Simulation summary

Task: estimate the DFT-PBEsol result for Ba2MnB2O6 in C2/m (remark: not the ground state; doubtful).
Answer: hole effective mass mh* harmonically averaged over directions 1.868 m0

Task: estimate the mBEEF result for tetragonal Ag2AlBSe4 in I-4, No. 82 (remark: doubtful).
Answer: hole effective mass mh* harmonically averaged over directions 0.817 m0

Task: estimate the DFT-PBEsol result for orthorhombic Zn3HgSSeTe2 in Fmm2, No. 42.
Answer: hole effective mass mh* harmonically averaged over directions 0.106 m0 and enthalpy of mixing ΔH_mix from the P-4m2 end members Zn4SSeTe2 and Hg4SSeTe2 6.896 meV/atom

Task: estimate the DFT (r2SCAN) result for Ac4Se2TeSH4 in C2/m.
Answer: hole effective mass mh* harmonically averaged over directions 1.050 m0 and enthalpy of mixing ΔH_mix from the P-3m1 end members Ac2SeTeH2 and Ac2SeSH2 25.40 meV/atom

Task: estimate the hybrid DFT (HSE06) result for Mg2GeO4 in Fd-3m.
Answer: hole effective mass mh* harmonically averaged over directions 0.924 m0

Q: What does DFT-PBEsol give for orthorhombic Cs2Rb2TeSe in Imma, No. 74 (remark: doubtful)?
A: The hole effective mass mh* harmonically averaged over directions is 2.154 m0.

Task: estimate the rVV10 result for monoclinic WMoS3Se in P2/m, No. 10.
Answer: hole effective mass mh* harmonically averaged over directions 0.819 m0

Task: estimate the DFT (r2SCAN) result for ScGa3Al2P6 in C222.
Answer: hole effective mass mh* harmonically averaged over directions 0.530 m0 and enthalpy of mixing ΔH_mix from the C222 end members Ga2AlP3 and Sc2AlP3 34.17 meV/atom

Q: What does r2SCAN+D3(BJ)-ATM give for monoclinic Zn5CdS5Se in P2, No. 3?
A: The hole effective mass mh* harmonically averaged over directions is 0.381 m0 and the enthalpy of mixing ΔH_mix from the C222 end members Zn6S5Se and Cd6S5Se is 9.668 meV/atom.

Q: What does DFT (LDA) give for MgVI4 in P2/m?
A: The hole effective mass mh* harmonically averaged over directions is 2.962 m0 and the maximum site-projected spin moment is 2.493 Bohr magnetons.

Task: estimate the hybrid DFT (HSE06) result for tetragonal Li2TlI2Cl in I-42m, No. 121 (remark: doubtful).
Answer: hole effective mass mh* harmonically averaged over directions 1.693 m0

Task: estimate the DFT (r2SCAN) result for monoclinic PbCd3Se2S2 in Cm, No. 8.
Answer: hole effective mass mh* harmonically averaged over directions 0.917 m0, shear modulus (VRH average) 11.16 GPa, modulus of elasticity (Hill average) 30.38 GPa, enthalpy of mixing ΔH_mix from the Cm end members PbCd3S4 and PbCd3Se4 -9.785 meV/atom, ν (Hill average) 0.362 and isotropic aggregate VP 3.011 km s⁻¹

Task: estimate the vdW-DF-cx result for rhombohedral PbBi2S4 in R-3m, No. 166.
Answer: hole effective mass mh* harmonically averaged over directions 0.747 m0

Q: What does rVV10 give for monoclinic ordered Sn0.5Ge0.5Se in P21/c, No. 14?
A: The hole effective mass mh* harmonically averaged over directions is 0.376 m0.

Q: What does DFT-PBEsol give for monoclinic BaScCuSe3 in P21/m, No. 11?
A: The hole effective mass mh* harmonically averaged over directions is 0.569 m0.

Task: estimate the DFT-PBEsol result for Ga2SeS4 in I4/m (remark: doubtful).
Answer: hole effective mass mh* harmonically averaged over directions 2.725 m0

Q: What does r2SCAN+D3(BJ) give for SnSiS2Te2 in P21 (remark: doubtful)?
A: The hole effective mass mh* harmonically averaged over directions is 1.765 m0.

Q: What does r2SCAN+D3(BJ) give for a 2D sheet of monoclinic HfZrS3Se in C2/m, No. 12 (3-layer slab)?
A: The hole effective mass mh* harmonically averaged over directions is 0.248 m0.

Q: What does DFT (r2SCAN) give for cubic TiIrZnGa in F-43m, No. 216?
A: The hole effective mass mh* harmonically averaged over directions is 0.487 m0.

Task: estimate the SCAN+rVV10 result for Al2InGaSe2S2 in Cm.
Answer: hole effective mass mh* harmonically averaged over directions 0.411 m0

Task: estimate the DFT-PBEsol result for trigonal CsSrBiBr6 in P312, No. 149 (remark: doubtful).
Answer: hole effective mass mh* harmonically averaged over directions 6.655 m0

Q: What does vdW-DF2 give for trigonal nickel perrhenate (NiRe2O8) in P-3m1, No. 164?
A: The hole effective mass mh* harmonically averaged over directions is 3.374 m0 and the maximum site-projected spin moment is 1.617 Bohr magnetons.

Q: What does DFT (LDA) give for KRbLi2Te2 in P4mm (remark: doubtful)?
A: The hole effective mass mh* harmonically averaged over directions is 0.706 m0.

Q: What does SCAN give for tetragonal Ba2Pb2Hf3ZrO12 in P-4m2, No. 115 (remark: doubtful)?
A: The hole effective mass mh* harmonically averaged over directions is 1.585 m0.

Task: estimate the DFT (r2SCAN) result for orthorhombic Li8O2Br3Cl in Amm2, No. 38.
Answer: hole effective mass mh* harmonically averaged over directions 1.816 m0 and enthalpy of mixing ΔH_mix from the I4/mmm end members Li4OBr2 and Li4OCl2 3.111 meV/atom

Task: estimate the r2SCAN+rVV10 result for BaV2F12 in P1 (remark: doubtful).
Answer: hole effective mass mh* harmonically averaged over directions 7.429 m0

Q: What does DFT (r2SCAN) give for orthorhombic CdZn3Se3Te in Imm2, No. 44?
A: The hole effective mass mh* harmonically averaged over directions is 0.273 m0.

Q: What does DFT (r2SCAN) give for monoclinic Cu2CdGeSeS3 in Cm, No. 8?
A: The hole effective mass mh* harmonically averaged over directions is 0.303 m0, the median optical transition energy E_med is 4.483 eV and the enthalpy of mixing ΔH_mix from the I-42m end members Cu2CdGeSe4 and Cu2CdGeS4 is 3.773 meV/atom.

Task: estimate the DFT-PBEsol result for orthorhombic RbKMgSnTe4 in I222, No. 23.
Answer: hole effective mass mh* harmonically averaged over directions 0.636 m0, shear modulus (VRH average) 10.85 GPa, modulus of elasticity (Hill average) 27.26 GPa, highest Γ-point phonon frequency of the simulation cell 247.2 cm^-1, enthalpy of mixing ΔH_mix from the I-42m end members K2MgSnTe4 and Rb2MgSnTe4 2.009 meV/atom and ν (Hill average) 0.256

Task: estimate the r2SCAN+D3(BJ) result for tetragonal Cs2CdGeTe4 in I-42m, No. 121.
Answer: hole effective mass mh* harmonically averaged over directions 0.547 m0

Task: estimate the DFT (r2SCAN) result for triclinic LaSeO3F in P-1, No. 2.
Answer: hole effective mass mh* harmonically averaged over directions 2.219 m0

Task: estimate the DFT (LDA) result for trigonal Li2PdBr6 in P-31m, No. 162.
Answer: hole effective mass mh* harmonically averaged over directions 1.697 m0, C11 44.28 GPa, C12 12.01 GPa, C13 6.49 GPa and C33 21.80 GPa